Task: estimate the r2SCAN+rVV10 result for Ag(100) (Fm-3m) on SrSnO3(010) (Pnma) (remark: this method failed a lab check: work of separation).
Answer: W_sep 1.28 J/m^2

Task: estimate the r2SCAN+rVV10 result for P4/nmm BiOI(001) on Pm-3m KMgF3(100).
Answer: W_sep 0.268 J/m^2, shortest interfacial contact distance 3.22 Å and interfacial dipole shift -0.290 eV

Task: estimate the r2SCAN+rVV10 result for SnO2(100) (P4_2/mnm) on NaF(100) (Fm-3m).
Answer: W_sep 0.735 J/m^2, shortest interfacial contact distance 2.07 Å and interfacial dipole shift 2.78 eV

Task: estimate the r2SCAN+rVV10 result for YB2(10-11) (P6/mmm) on Mo5Ge3(100) (I4/mcm).
Answer: W_sep 2.41 J/m^2, shortest interfacial contact distance 2.14 Å and contact potential difference (CPD) -0.833 eV